Calculated properties

GAM gives Ca2OPo in P4/nmm a low-frequency dielectric constant of 17.1. PBEsol predicts that CsNaMgSe2 in I-4m2 has a low-frequency dielectric constant of 10.6.